Computed values

[DFT-r2SCAN] aluminum nitride (P6_3mc), ordered alloy formed by replacing 1 out of every 8 Al atoms with Ga, B4 parent lattice, cell formula Al7GaN8, cell symmetry P3m1, total charge 0, shear plane (10-10), shear direction [-12-10], all other stresses zero: volumetric strain at a shear strain of 21% = -1.9 %, volumetric strain at a shear strain of 24.5% = -2.8 %, volumetric strain at a shear strain of 26.2% = -3.4 %, volumetric strain at a shear strain of 28% = -4.2 %
[DFT-r2SCAN] near-interface oxygen vacancy in a-HfO2/a-InGaZnO4, 5.6 Å into the amorphous HfO2 from interface 2, total charge +2, reaction: H in the O vacancy + H on a nearby anion → the vacancy + H2 (remark: one path at one site in one model; the H2 is bound to the site; an end point may not be fully relaxed; may include a change elsewhere in the stack; the path dips below its end; the reactants have a lower arrangement; only H's modes are counted, with one too many at the saddle; not checked against measurements): ZPE correction to Ea,fwd with ordinary hydrogen (protium) = 0.014 eV, ZPE correction to Ea,fwd with D in place of H = 0.010 eV, ΔE_ZPE,rev (H) = 0.081 eV, ZPE(transition state) − ZPE(final state) for deuterium = 0.057 eV, ΔE_ZPE (reaction, H) = -0.067 eV, reaction ZPE change, products minus reactants, with D = -0.047 eV
[harmonic transition-state theory on optB88-vdW//rev-vdW-DF2] reaction Ru(PhEt)(chd)* + O* → Ru(cyclo[C(CH2CH2)CHCHCHCHCH])(chd)* + OH* on Ru(10-15), PhEt: ethylbenzene, chd: 1,3-cyclohexadiene (remark: the same calculation in rev-vdW-DF2 missed its lab check on barriers; a bond is so stretched that an adsorbate may be little more than its pieces; the barrier may be far too high, as the path may not begin at the reactant's lowest pose): log10 of the forward rate constant in site⁻¹ s⁻¹ at 200 °C and unit coverages = -7.2, log10 of the forward rate constant in site⁻¹ s⁻¹ at 300 °C and unit coverages = -3.9, log10 of the forward rate constant in site⁻¹ s⁻¹ at 400 °C and unit coverages = -1.5, log10 of the reverse rate constant in s⁻¹ at 300 °C, per site at unit coverages = -0.3
[ωB97M-V/C-PCM//B3LYP-D4 with no outer waters] the aqueous equilibrium [WOF3(H2O)2] + HF ⇌ [WF4(OH)(H2O)] + H2O (remark: not checked against measurements, and ωB97M-V/SMD's mean absolute error on binding constants is 8.1 log units): log Keq at 25 °C = -2.4